First-principles data

| Formula | Space group | Case | Functional | Theoretical E$_{gap}$ [eV] | expt. |
|---|---|---|---|---|---|
| monoclinic SnHfSe$_3$ | P2$_1$/m, No. 11 | - | LDA | 0.0 | - |
| monoclinic Ca$_3$Au$_4$Ge$_2$ | C2/m, No. 12 | - | PBEsol | 0.0 | - |
| Nb4BSi | P4/mcc | - | HSE06 | 0.0 | - |
| Na2LiRhH6 | Fm-3m | (110) surface, 5.1 Å film | HSEsol | 4.3 | - |
| IrSn2 | Fm-3m | (311) surface, 7.7 Å film | HSE06 | 0.0 | bulk IrSn2 (Fm-3m): band gap 0 eV (a metal, no gap) |
| hexagonal Mg$_3$Y$_3$CuGe$_2$ | P-62m, No. 189 | (10-10) face, slab thickness = 12.4 Å | HSE06 | 0.0 | - |
| hexagonal Sc$_4$GaGeC$_2$ | P-6m2, No. 187 | (11-20) face, slab thickness = 6.5 Å | HISS | 0.0 | - |
| orthorhombic Pb$_5$S$_3$SeTe | Imm2, No. 44 | (100) face, slab thickness = 4.3 Å | HISS+SOC | 1.2 | - |